Computed values

At the HSE level, the neutral point defect v_Si (site 3 of 3) in a sheet of silicon arsenide (36-site supercell) shows an ionization energy of 5.47 eV.

At the r²SCAN level, CuCd2GaTe2S2 (space group C2) shows a mean atomic volume of 26.1 Å³/atom.

According to r²SCAN, a neutral Ta-on-Hf antisite in HfTa2C2 (space group Immm) (35-atom cell, from the pure elements) has a formation energy E_f of 0.81 eV.

At the r²SCAN+rVV10 level, the point defect Al_In in ordered In0.5Ga0.5P0.25As0.75 (space group Cmm2) (site fraction 1/8) shows a calculated maximum gap around the Fermi energy of 0.731 eV and a calculated E_gap (HOMO-LUMO) of 0.731 eV.

At the HSE level, PtAgHg3Cu3 (space group Pmmm) (remark: doubtful: it includes the strain energy of another functional's geometry) shows a ΔH_mix relative to PtHg4Cu3 (Pmmm) and PtAg4Cu3 (Pmmm) of -9.510 meV/atom.

At the GGA-PBEsol level, the neutral point defect v_As (site 3 of 4) in ordered In0.875Ga0.125P0.25As0.75 (space group Pmm2) (32-atom supercell, elemental reference states) shows a formation energy E_f of 2.38 eV.

At the r²SCAN level, a neutral Zr-on-Nb antisite (site 1 of 2) in ZrNb3N4 (space group P-6m2) (32-atom cell) shows an avg. 1NN radial relaxation around the defect (+ outward, − inward) of 0.038 angstrom and a greatest distance moved by any host atom of 0.043 angstrom.

According to PET-OMat-S (machine-learned potential), a Mg6RhAg(100) slab (space group I4/mmm) (thickness t = 11.4 Å) has a surface energy σ of 0.84 J/m2.

At the GGA-PBEsol level, ordered Hf0.75Ti0.25O2 (space group P-43m) shows a calculated maximum gap around the Fermi energy of 3.398 eV and a calculated E_gap (HOMO-LUMO) of 3.398 eV.

At the GGA-PBEsol level, KRb3Te2Br8I4 (space group Pm) shows a formation energy of -1.12 eV/atom.

According to MACE-MPA-0 (machine-learned potential), a Fe2CoNi3(100) slab (space group Cmmm) (thickness t = 5.2 Å) has a surface energy σ of 2.39 J/m2.

At the r²SCAN level, a neutral As vacancy (site 1 of 4) in Al2PAs (space group R3m) (48-atom cell) shows an avg. 1NN radial relaxation around the defect (+ outward, − inward) of -0.284 angstrom and a greatest distance moved by any host atom of 0.408 angstrom.